{"formula": "monoclinic Mg2Ta2O7", "sg": "C2/m, no. 12", "xc": "MACE-MPA-0 (machine-learned potential)", "bulk modulus B [GPa]": 104}
{"formula": "tetragonal YNb2Ru3", "sg": "P4/mmm, no. 123", "xc": "DFT (PBEsol)", "bulk modulus B [GPa]": 168}
{"formula": "hexagonal AuRhO2", "sg": "P63/mmc, no. 194", "xc": "DFT-LDA", "bulk modulus B [GPa]": 213}
{"formula": "BaZnGa3", "sg": "I4mm", "xc": "DFT (PBEsol)", "bulk modulus B [GPa]": 54}
{"formula": "trigonal Al3AsSb2", "sg": "P3m1, no. 156", "xc": "PET-OMat-S (machine-learned potential)", "bulk modulus B [GPa]": 53}
{"formula": "cubic ordered RbCl0.25Br0.75", "sg": "Pm-3m, no. 221", "xc": "PET-MAD-S 1.6 (machine-learned potential)", "bulk modulus B [GPa]": 13}
{"formula": "AgZnCl3", "sg": "Cmc21", "xc": "vdW-DF2", "bulk modulus B [GPa]": 20}
{"formula": "Li2CaZnSb2", "sg": "P-4m2", "xc": "PET-OMat-S (machine-learned potential)", "bulk modulus B [GPa]": 34}
{"formula": "tetragonal ZnInAlS4", "sg": "I-4, no. 82", "xc": "DFT (PBEsol)", "bulk modulus B [GPa]": 43}
{"formula": "BaHgAsH", "sg": "P4/nmm", "xc": "PET-MAD-S 1.6 (machine-learned potential)", "bulk modulus B [GPa]": 33}
{"formula": "monoclinic Ba2PbGeO6", "sg": "P21, no. 4", "xc": "DFT (PBEsol)", "bulk modulus B [GPa]": 56}
{"formula": "PbCdSn2Se4", "sg": "Pmmm", "xc": "DFT (PBEsol)", "bulk modulus B [GPa]": 58}
{"formula": "tetragonal Sr2CaAg3", "sg": "P4/mmm, no. 123", "xc": "DFT (PBEsol)", "bulk modulus B [GPa]": 35}
{"formula": "tetragonal ordered Cs0.5Rb0.5I", "sg": "P4/mmm, no. 123", "xc": "PET-MAD-S 1.6+D3(BJ) (machine-learned potential)", "bulk modulus B [GPa]": 14}
{"formula": "orthorhombic Sc2Co3Ir3B4", "sg": "Cmmm, no. 65", "xc": "DFT (PBEsol)", "bulk modulus B [GPa]": 256}
{"formula": "trigonal CsRbTeF6", "sg": "P3, no. 143", "xc": "DFT (PBEsol)", "bulk modulus B [GPa]": 21}
{"formula": "tetragonal ordered AlP0.6Sb0.4", "sg": "I-4m2, no. 119", "xc": "PET-OMAD-S (machine-learned potential)", "bulk modulus B [GPa]": 69}
{"formula": "triclinic Ba4Zn3HgAs4", "sg": "P1, no. 1", "xc": "MACE-MPA-0 (machine-learned potential)", "bulk modulus B [GPa]": 35}
{"formula": "hexagonal NaLiNb2O4", "sg": "P-6m2, no. 187", "case": "2 + 2 superlattice", "xc": "DFT (PBEsol)", "bulk modulus B [GPa]": 162}
{"formula": "hexagonal TaRhRu", "sg": "P63/mmc, no. 194", "xc": "DFT (PBEsol)", "bulk modulus B [GPa]": 276}
{"formula": "hexagonal KLuPo2", "sg": "P63/mmc, no. 194", "xc": "PET-MAD-S 1.6 (machine-learned potential)", "bulk modulus B [GPa]": 30}
{"formula": "NbAg4", "sg": "I4/m", "xc": "HSE06 hybrid DFT", "bulk modulus B [GPa]": 119}
{"formula": "monoclinic Pt5Cd", "sg": "C2/m, no. 12", "xc": "MACE-MPA-0 (machine-learned potential)", "bulk modulus B [GPa]": 209}
{"formula": "hexagonal Sc3IrGa2Al3", "sg": "P-62m, no. 189", "xc": "PET-OMat-S (machine-learned potential)", "bulk modulus B [GPa]": 99}
{"formula": "AuCu3Zn4", "sg": "P4/mmm", "xc": "DFT (PBEsol)", "bulk modulus B [GPa]": 138}
{"formula": "LiBTiO4", "sg": "I-4", "xc": "DFT (PBEsol)", "bulk modulus B [GPa]": 70}
{"formula": "monoclinic NaLi2N9", "sg": "C2/m, no. 12", "xc": "PET-OMAD-S (machine-learned potential)", "bulk modulus B [GPa]": 35}
{"formula": "monoclinic Na2LaBiS4", "sg": "P2/m, no. 10", "xc": "DFT (PBEsol)", "bulk modulus B [GPa]": 42}
{"formula": "MgCdZnTe3", "sg": "Imm2", "xc": "DFT (PBEsol)", "bulk modulus B [GPa]": 42}
{"formula": "PbGe4C", "sg": "P3m1", "xc": "HSE06 hybrid DFT", "bulk modulus B [GPa]": 49}
{"formula": "rhombohedral BaSb2As2O11", "sg": "R-3m, no. 166", "xc": "DFT (PBEsol)", "bulk modulus B [GPa]": 80}
{"formula": "monoclinic ordered Cs0.75Rb1.25Se", "sg": "Pm, no. 6", "xc": "PET-OMAD-S (machine-learned potential)", "bulk modulus B [GPa]": 13}